{"compound": "TiPt2Cd", "space_group": "No. 51", "method": "r2SCAN", "shear modulus of elasticity [GPa]": 50, "modulus of elasticity in tension [GPa]": 135}
{"compound": "MgMn2GaSiTe6", "space_group": "No. 159", "method": "r2SCAN", "shear modulus of elasticity [GPa]": 19, "modulus of elasticity in tension [GPa]": 49}
{"compound": "TaGeAs", "space_group": "No. 129", "method": "r2SCAN", "shear modulus of elasticity [GPa]": 106, "modulus of elasticity in tension [GPa]": 259}
{"compound": "Ba3Al12S20", "space_group": "No. 31", "method": "r2SCAN", "shear modulus of elasticity [GPa]": 22, "modulus of elasticity in tension [GPa]": 56}
{"compound": "TaWGe", "space_group": "P-62m", "method": "r2SCAN", "shear modulus of elasticity [GPa]": 113, "modulus of elasticity in tension [GPa]": 294}
{"compound": "Zn2SiS4", "space_group": "No. 82", "method": "r2SCAN", "shear modulus of elasticity [GPa]": 33, "modulus of elasticity in tension [GPa]": 82}
{"compound": "YAgPd6O8", "space_group": "No. 200", "method": "r2SCAN", "shear modulus of elasticity [GPa]": 49, "modulus of elasticity in tension [GPa]": 135}
{"compound": "LiMoO2", "space_group": "No. 166", "method": "r2SCAN+U", "shear modulus of elasticity [GPa]": 36, "modulus of elasticity in tension [GPa]": 98}
{"compound": "LaGdCl6", "space_group": "No. 146", "method": "r2SCAN", "shear modulus of elasticity [GPa]": 3, "modulus of elasticity in tension [GPa]": 8}
{"compound": "Ag2PbAl2Sn3S8", "space_group": "No. 4", "method": "r2SCAN+rVV10", "shear modulus of elasticity [GPa]": 18, "modulus of elasticity in tension [GPa]": 46}
{"compound": "CsNb18C9O6", "space_group": "No. 162", "method": "r2SCAN", "shear modulus of elasticity [GPa]": 54, "modulus of elasticity in tension [GPa]": 140}
{"compound": "Hf7OsO16", "space_group": "No. 1", "method": "r2SCAN", "shear modulus of elasticity [GPa]": 119, "modulus of elasticity in tension [GPa]": 306}